Computed values

RPBE//rev-vdW-DF2 run on Al(N(CH₃)₂)F₂* → AlF₂* + N(CH₃)₂* on the Al-terminated D0_23-ZrAl₃(110) surface (remark: this method puts whole depositions too far uphill) finished: reaction energy with each species adsorbed separately = 0.00 eV
r2SCAN+rVV10//rev-vdW-DF2 run on surface step H₂* + Cl* → HCl* + H* on an Rh(211) slab carrying 5.6 preadsorbed Cl atoms per nm², 1.07 nm² cell (remark: not checked against measurements; the slab's lower magnetic state isn't used) finished: reaction energy with each species adsorbed separately = 0.13 eV
optB88-vdW//rev-vdW-DF2 run on the reaction CH3C(CH2)OH* → CH3C(CH)OH* + H* on Al/Ru-terminated RuAl(110) (remark: not checked against measurements) finished: reaction energy with each species adsorbed separately = -0.38 eV
r2SCAN+rVV10 run on Si-rich hydrogenated amorphous silicon nitride (a-SiN:H, 13 at.% H, Si₅₂N₅₆H₁₆ supercell), reaction Si-Si + H2 → Si-H + H-Si of one molecule with one Si-Si bond, at one 2.6 Å bond picked for a low transition state, with the attacked Si bonded to 2 N and 2 Si, and the leaving Si to 1 N and 3 Si at angles of 109°, 112° and 126° to the bond (remark: this method missed its lab check on reaction energies; the glass is a bond-switching model) finished: overall reaction energy from the free gas molecule and guest-free glass to the product (negative if downhill) = -0.13 eV
HSE06-D3(BJ)//r2SCAN+rVV10 run on OH-terminated α-cristobalite SiO₂(101), 4.9 single SiOH/nm², reaction O-H* + VCp2 → O-V(C5H5)* + CpH (first ligand exchange), 1.63 nm² cell (remark: not checked against measurements; a second program differs on some of this step's energies) finished: reaction energy ΔE, separated reactants → separated products = 0.81 eV, ΔE_rxn from the separated reactants to the adsorbed products, prior to desorption = -0.27 eV, energy of desorption of the gaseous product = 1.08 eV
RPBE//rev-vdW-DF2 run on the reaction CHC* → C2* + H* on Mo/Si-terminated tetragonal MoSi2(110) (remark: not checked against measurements) finished: reaction energy with each species adsorbed separately = 0.28 eV
HSE06-D3(BJ)//r2SCAN+rVV10 with a CCSD(T) cluster correction run on (0001) face of beta-Si₃N₄ carrying 6.0 NH₂ and 6.0 NH groups per square nanometer, etch step (*N)2(*NH)Ti(NH2) + HF(g) → (*N)2(*NH)TiF + NH3(g) (HF replacing NH2; Ti in place of the reacting Si atom), 1.50 nm² cell (remark: not checked against measurements) finished: overall reaction energy (isolated reactants to isolated products) = -1.22 eV, ΔE (separated reactants → adsorbed products) = -1.44 eV, desorption energy E_des of the volatile product = 0.22 eV
r2SCAN+rVV10//rev-vdW-DF2 run on SiHCl₃* → SiHCl₂* + Cl* step on a CoSi(100) slab with Co/Si termination and 3.2 Me-amd per nm² already adsorbed, 1.56 nm² cell, Me-amd: N,N'-dimethylacetamidinate (remark: not checked against measurements; the layer rearranges into a lower form than its reference; the layer has a lower arrangement that the search missed; the slab's lower magnetic state isn't used) finished: reaction energy with each species adsorbed separately = -0.77 eV
optB88-vdW//rev-vdW-DF2 run on CHC(C)OH(ads) → CHC(C)O(ads) + H(ads) on the Ir(100) surface (remark: not checked against measurements) finished: reaction energy with each species adsorbed separately = -0.08 eV
RPBE//r2SCAN+rVV10 run on silicon (100) surface in the 2×1 reconstruction with one hydrogen atom at each end of every dimer, etch step (*Si)2(*SiH)SiH + H(g) → (*Si)(*SiH)SiH2 + *Si• (H• breaking the Si-Si back bond; biaxially strained by -2%), 1.14 nm² cell (remark: not checked against measurements) finished: reaction energy ΔE_r (product relative to isolated reactants) = -0.86 eV
optB88-vdW//rev-vdW-DF2 run on the reaction CH3CNCH3* → CH3CNCH2* + H* on Al/Cu-terminated θ-CuAl2(101) (remark: not checked against measurements) finished: reaction energy with each species adsorbed separately = 0.47 eV
RPBE//rev-vdW-DF2 run on reaction HMe-amd* → Me-amd* + H* on Al-terminated NiAl(100), HMe-amd: N,N'-dimethylacetamidine, Me-amd: N,N'-dimethylacetamidinate (remark: not checked against measurements) finished: reaction energy with each species adsorbed separately = -0.26 eV
optB88-vdW//rev-vdW-DF2 run on the reaction CH3CH2I* → C2H5* + I* on Ru(0001) precovered with 1.3 cod per nm², 1.59 nm² cell, cod: 1,5-cyclooctadiene (remark: not checked against measurements) finished: reaction energy with each species adsorbed separately = -1.51 eV
rev-vdW-DF2 run on NH* + O* ⟶ OH* + N* over the Si termination of HfSi(210) (axes b < c < a) (remark: not checked against measurements) finished: reaction energy with each species adsorbed separately = 1.11 eV
r2SCAN+rVV10//rev-vdW-DF2 run on reaction Hf(N(CH3)2)4(NH2)* → Hf(N(CH3)2)3(NH2)* + N(CH3)2* on Hf/N-terminated HfN(100) (remark: this method puts whole depositions too far uphill) finished: reaction energy with each species adsorbed separately = -0.40 eV
RPBE//r2SCAN+rVV10 run on clean rutile TiO₂(110) surface, ligand transfer O* + PCl3 → O-PCl2* + Cl*, which hands Cl to a top Ti atom (originally bonded to 5 O), 1.15 nm² cell (remark: not checked against measurements; sensitive to the slab's thickness) finished: energy change of reaction from isolated reactants to product, best site found = -0.54 eV
HSE06-D3(BJ)//r2SCAN+rVV10 run on Ge(001)-(2×1), bare except at the reaction site, reaction F* + H* → HF(g) (recombinative desorption) at neighbouring atoms of two dimers in one row (Ge-F and Ge-H), 2.56 nm² cell (remark: not checked against measurements) finished: reaction energy including product desorption = 1.17 eV, ΔE_rxn (adsorbed products, before desorption) = 1.11 eV, energy of desorption of the gaseous product = 0.06 eV
RPBE//rev-vdW-DF2 run on splitting of Ni(CH₃)Cl* into NiCl* and CH₃* on the Ni₂Al₃(101̄1) surface with aluminum as the outermost layer (remark: this method puts whole depositions too far uphill) finished: reaction energy with each species adsorbed separately = -0.42 eV
rev-vdW-DF2 run on reaction Ta(N(CH3)2)5(NH2)* + H* → Ta(N(CH3)2)4(NH2)* + HN(CH3)2* on N-terminated ε-TaN(10-11) (remark: this method puts whole depositions too far uphill) finished: reaction energy with each species adsorbed separately = -1.63 eV
rev-vdW-DF2 run on the reaction CH3C(CH2)NCH* → CH2C(CH2)NCH* + H* on Ni/Si-terminated NiSi(010) (axes b < a < c) (remark: not checked against measurements) finished: reaction energy with each species adsorbed separately = 0.10 eV
r2SCAN+rVV10 run on Cl-covered monoclinic HfO₂(1̄11), 9.2 Cl atoms/nm², ligand transfer Cl* + HI → I* + HCl, which hands I to a top Hf atom (originally bonded to 4 O and 3 Cl), 1.31 nm² cell (remark: not checked against measurements; a far lower form of the product probably exists; includes the strain of a crowded layer; the product has a lower form) finished: overall reaction energy, separated reactants to separated products = 1.69 eV, ΔE_des of the gaseous product = 0.70 eV
rev-vdW-DF2//r2SCAN+rVV10 run on clean W(110), reaction W(CO)6 → W(CO)5* + CO* (dissociative adsorption), 1.13 nm² cell (remark: not checked against measurements) finished: product energy referenced to the separated reactants, at the energetically preferred site found = -5.39 eV
HSE06-D3(BJ)//r2SCAN+rVV10 run on hydroxylated w-ZnO(0001), bridging OH 5.6 nm⁻², etch step *Zn + *OH + HF(g) + H2O(g) → *Zn-F + H2O(g) + H2O(g) (HF turning OH into H2O, with H2O as the proton's relay), 1.08 nm² cell (remark: not checked against measurements; other bonds change too; the polar slab has an unscreened field) finished: overall reaction energy (isolated reactants to isolated products) = -0.33 eV, ΔE (separated reactants → adsorbed products) = -2.84 eV
RPBE//r2SCAN+rVV10 run on hydroxylated α-Al2O3(0001), with 15.3 bridging OH per nm², reaction O-H* + O-Mg(OH)* → (O)2Mg* + H2O (condensation; following O-H* + MgCp2 → O-Mg(C5H5)* + CpH and then O-Mg(C5H5)* + H2O → O-Mg(OH)* + CpH; the grafted Mg is bonded to one O and two OH of the surface), 1.37 nm² cell (remark: not checked against measurements) finished: ΔE_rxn (to separated products) = 1.06 eV, reaction energy to the adsorbed products, before desorption = 0.33 eV, volatile by-product desorption energy = 0.72 eV